Simulation summary

Within r2SCAN+U+rVV10, Mo3SCl7 (space group P3m1) is found to have an E_exfol of 13.7 meV Å⁻², an energy cost per atom of exfoliating a layer of 56 meV/atom, a vacuum level difference between the two sides of the monolayer of 0.32 eV and a net magnetisation M of the isolated layer of 3 μB per formula unit.

The (100) surface plane of orthorhombic diruthenium trisilicide (terminated by half a layer of Si, with Si and Ru beneath, from the bulk band edges) was studied in HSE06, where its electron affinity χ equals 3.94 eV.